Calculated properties

formula & symmetry & theory & remark & mixing energy relative to VS$_2$N$_3$Cl$_2$ and VSe$_2$N$_3$Cl$_2$ in the P$\bar{1}$ structure [meV per atom] \\
\hline
Cl$_4$N$_6$S$_3$SeV$_2$ & P1 & r2SCAN meta-GGA & doubtful: it includes the strain energy of another functional's geometry & -2.974 \\